With r²SCAN, we obtain for a Ga atom (bonded to 4 O; 3.50 Å from the defect) at interstitial H (charge +1; as a hydroxyl; nearest metals Zn at 2.5 Å, Zn at 2.6 Å, In at 2.7 Å, Zn at 2.9 Å and Zn at 3.0 Å) in amorphous InGaZnO4 (cooled at 3 K/ps) (remark: not checked against measurements; a learned potential made the glass; without the cell's charged background, about 0.2 eV higher per unit of positive charge; with the core hole its sign may differ) a Ga 1s binding energy shift in the initial-state approximation, relative to the Ga mean in the pristine film of -0.30 eV and an initial-state contribution to the Ga 1s binding energy shift, referenced to the same atom with no defect present of 0.01 eV.